BaPtAl3 [I4mm], (110) surface / r2SCAN / γ$_{surf}$: 0.93 J m-2
Hg2ZnTeSe2 [I-4m2] / r²SCAN+rVV10 / density ρ: 7.33 g/cm³ / E$_{compound}$ − E$_{competing}$ phases: 45 meV atom⁻¹ / cohesive energy E$_{c}$: 2.22 eV/atom
Sc5Ta2N5 [I4/mmm] / r2SCAN / modulus of rigidity (G): 126 GPa / Young's modulus (Y): 312 GPa
triclinic thulium hafnate [P1, #1] / HSE06 (remark: 4f moments left out) / magnetic moment per atom: 0.00 μB per atom
monoclinic ordered CuGaGe$_{0.5}$Si$_{0.5}$S$_{4}$ [C2, #5] / HSE06 / V/N: 20.1 Å³ per atom
monoclinic Sc$_{3}$C$_{2}$ [P2/m, #10] / r2SCAN / modulus of rigidity (G): 66 GPa / Young's modulus (Y): 163 GPa
triclinic Tl$_{3}$Sc$_{5}$O$_{12}$($\bar{3}$11) surface [P1, #1] / r2SCAN / γ$_{surf}$: 0.92 J m-2
orthorhombic Nb$_{3}$Pd$_{7}$Te$_{2}$ [Immm, #71] / r2SCAN / bulk modulus K: 46 GPa
Mn6B5C [Amm2], elements: metals / r2SCAN (remark: another defect is cheaper) / E$_{form}$ of the lowest-energy stoichiometric antisite pair: 4.61 eV
trigonal Ga$_{3}$Mo$_{4}$Te$_{11}$ [P321, #150] / r²SCAN+rVV10 / V/N: 28.2 Å³ per atom
GeSi3O8 [Cc], (010) surface / r2SCAN (remark: may be polar) / γ$_{surf}$: 2.61 J m-2
tetragonal Fe$_{5}$Al$_{2}$Ge [P4/nmm, #129] / r2SCAN / magnetic moment per atom: 1.48 μB per atom
monoclinic La$_{4}$Mg$_{3}$W$_{3}$O$_{18}$ [C2, #5] / HSE06 / V/N: 13.0 Å³ per atom
monoclinic RuNbO$_{4}$ [P2$_{1}$/c, #14] / r²SCANh / ΔH$_{f}$: -2.11 eV/atom
NbCl4 [C2/m] / r²SCAN+rVV10 / ΔH$_{f}$: -1.62 eV/atom [measured: formation enthalpy -694.5 kJ/mol (298 K)]
monoclinic NaMoO$_{3}$F [P2$_{1}$/m, #11] / QSGW / computed band gap E$_{g}$: 7.03 eV
orthorhombic Pd$_{6}$PtAu$_{2}$Cd$_{9}$(010) surface [Cmmm, #65] / r2SCAN / γ$_{surf}$: 1.05 J m-2
cubic NaTlCu$_{12}$Al$_{16}$Th$_{2}$O$_{48}$ [F23, #196] / r2SCAN / modulus of rigidity (G): 138 GPa / Young's modulus (Y): 346 GPa
hexagonal NbPtAl [P6$_{3}$/mmc, #194] / r2SCAN / ΔH$_{f}$: -0.76 eV/atom
rhombohedral MgAl$_{2}$GeO$_{6}$ [R3, #146], hydrogen at an interstitial site / r2SCAN / H binding energy (one added atom): -2.86 eV / ΔV$_{rel}$(H_i): 9.8 Å³ / change in total cell magnetisation on addition of one hydrogen atom: 1 Bohr magnetons
triclinic LiBaO$_{3}$ [P$\bar{1}$, #2] / a learned potential, harmonic, on a structure that the potential relaxed and DFT didn't / lowest zone-center optical phonon frequency (MLIP, imaginary shown as negative): 62 1/cm / ω$_{max}$(Γ) (MLIP, no LO-TO splitting): 878 1/cm / lowest phonon frequency at cell-doubling wavevectors from a machine-learning potential (negative if imaginary): 30 1/cm / frequency of the most unstable phonon mode with a machine-learned interatomic potential (negative, or 0 if all modes are stable): 0 1/cm / highest phonon frequency from a machine-learned interatomic potential: 881 1/cm / average phonon frequency from a machine-learning interatomic potential: 299 1/cm
BaPbO3 [R-3c], element: O, temperature: 1200, vacancies: 2 / PET-MAD corrected by r²SCAN, by classical dynamics / base-10 logarithm of the oxygen tracer diffusivity D* (or its upper bound) at 1200 K and 2% vacancies on the O sublattice, by MD using a DFT-corrected machine-learning potential: -6.59 cm²/s / log₁₀ σ_O (ionic, 1200 K, 2% of O sites vacant, MD with DFT-corrected potential, value or upper limit): -1.24 S/cm / activation energy for O diffusion with 2% O vacancies from MD with a DFT-corrected potential: 0.57 eV
triclinic GdAg$_{15}$Al$_{7}$[BO$_{3}$(OH)](BO$_{4}$)$_{7}$ [P1, #1] / r2SCAN / computed band gap E$_{g}$: 1.36 eV
rhombohedral Sc$_{2}$CuAl$_{3}$ [R$\bar{3}$m, #166] / r2SCAN / spin polarization of the current (negative for minority spin): 0.00 % / minimum plasma energy ħω_p over all directions: 4.64 eV / largest principal value of the plasma frequency tensor: 5.10 eV / bulk resistivity times mean free path, ρ$_{0λ}$: 11.0 10⁻¹⁶ Ω m² / ρλ along the best axis: 9.6 10⁻¹⁶ Ω m² / worst-axis ρλ product: 12.0 10⁻¹⁶ Ω m²
GdHf6TaO16 [P1] / r2SCAN / ΔH$_{f}$: -3.69 eV/atom
orthorhombic BaAg$_{2}$SiO$_{4}$ [I222, #23] / r²SCANh / computed band gap E$_{g}$: 1.89 eV
orthorhombic potassium nitrate [Pmmn, #59] / r²SCAN+rVV10 / ΔH$_{f}$: -1.11 eV/atom [measured: KNO3 (niter, Pnma): formation enthalpy -117.76 kcal/mol (298 K)]
tetragonal NiPtSi [P4/nmm, #129] / r2SCAN / bulk modulus K: 231 GPa
MnCo2Si3 [Cmmm] / r2SCAN / magnetic moment per atom: 0.19 μB per atom
tetragonal TiClF$_{3}$ [I4$_{1}$/a, #88] / r2SCAN / computed E$_{g}$ (direct): 2.88 eV
orthorhombic ZnGaSbTe [Pmn2$_{1}$, #31], spin polarization neglected / r²SCAN+rVV10 / V/N: 28.3 Å³ per atom
triclinic Ni$_{4}$Ta$_{7}$VO$_{24}$(100) surface [P1, #1], slab: large / the study of adsorption in HSE06 (starting from r²SCAN's structures) (remark: on one of two sides that nearly tie) / ΔE$_{ads}$(CO) at the HSE06 level: -0.51 eV